Calculated properties

La3Gd5O12 in I212121, (101) surface, ending in GdO over O and Gd2O2, from the bulk band edges
functional: r²SCAN
CBM depth below vacuum: 0.8 eV